[DFT-PBEsol] CuZn (P213), wavelength: 633, thickness: 10: least plasma energy over polarisations = 8.10 eV, ratio of the second-greatest to the greatest of the three principal plasma energies = 1, reflectance at 633 nm = 61 %, plasmonic quality −ε1/ε2 at 633 nm = 0.39, lightness L* = 84, redness a* = -2
[DFT-PBEsol] B1 Pd6 Y2 (Fm-3m), wavelength: 633, thickness: 10: least plasma energy over polarisations = 1.97 eV, reflectance at 633 nm = 52 %, plasmonic quality −ε1/ε2 at 633 nm = 0.00, lightness L* = 76, redness a* = 4, yellowness b* = -6
[DFT-PBEsol] MgPt2Al2 (P-3m1), wavelength: 633, thickness: 10: least plasma energy over polarisations = 5.98 eV, ratio of the second-greatest to the greatest of the three principal plasma energies = 1, reflectance at 633 nm = 50 %, plasmonic quality −ε1/ε2 at 633 nm = 0.34, lightness L* = 70, redness a* = 9
[DFT-PBE] BaPtGa (Pnma), wavelength: 633, thickness: 10: least plasma energy over polarisations = 2.58 eV, reflectance at 633 nm = 56 %, plasmonic quality −ε1/ε2 at 633 nm = 0.25, lightness L* = 77, redness a* = 1, yellowness b* = 5
[r²SCAN+rVV10] Cu2 K2 P1 Te1 (Pmmn): least plasma energy over polarisations = 0.10 eV, share of sunlight that a flat surface absorbs = 60 %, plasmonic quality −ε1/ε2 at 633 nm = 0.00, reflectance at 633 nm = 7 %
[DFT (r2SCAN)] Cu2 K1 S2 (Imm2), wavelength: 633, thickness: 10: least plasma energy over polarisations = 0.19 eV, width of the clear window above the lowest plasmon = 1.81 eV, reflectance at 633 nm = 59 %, plasmonic quality −ε1/ε2 at 633 nm = 0.00, lightness L* = 54, redness a* = 43
[DFT (r2SCAN)] Ge5 Li5 Mg3 Pd5 (R3m): least plasma energy over polarisations = 4.96 eV, share of sunlight that a flat surface absorbs = 21 %, plasmonic quality −ε1/ε2 at 532 nm = 3.01, reflectance at 532 nm = 79 %, transmittance of daylight through a film 10 nm thick = 71 %, contrast of the reflectance between polarisations at 532 nm = 1 points
[r²SCAN+rVV10] TaNbCCl2 (R3m): least plasma energy over polarisations = 1.18 eV, share of sunlight that a flat surface absorbs = 61 %, plasmonic quality −ε1/ε2 at 633 nm = 0.00, reflectance at 633 nm = 35 %
[r²SCAN+rVV10] Ba1 Cu2 Ga1 (P6_3/mmc): least plasma energy over polarisations = 2.15 eV, share of sunlight that a flat surface absorbs = 39 %, plasmonic quality −ε1/ε2 at 633 nm = 0.40, reflectance at 633 nm = 59 %, transmittance of daylight through a film 10 nm thick = 42 %, contrast of the reflectance between polarisations at 633 nm = 16 points
[r²SCAN+rVV10] Ca1 N4 Na1 Ta2 (R-3m): least plasma energy over polarisations = 1.92 eV, share of sunlight that a flat surface absorbs = 59 %, plasmonic quality −ε1/ε2 at 1550 nm = 2.91, reflectance at 1550 nm = 88 %, transmittance of daylight through a film 10 nm thick = 79 %, contrast of the reflectance between polarisations at 1550 nm = 11 points
[DFT (r2SCAN)] PdCd2 (Pnma), wavelength: 633, thickness: 10: least plasma energy over polarisations = 5.42 eV, reflectance at 633 nm = 82 %, plasmonic quality −ε1/ε2 at 633 nm = 1.96, lightness L* = 90, redness a* = -2, yellowness b* = 20
[DFT (r2SCAN)] Cl4 Pb1 Ti4 (P-3m1): least plasma energy over polarisations = 0.02 eV, share of sunlight that a flat surface absorbs = 53 %, plasmonic quality −ε1/ε2 at 633 nm = 0.00, reflectance at 633 nm = 40 %, transmittance of daylight through a film 10 nm thick = 31 %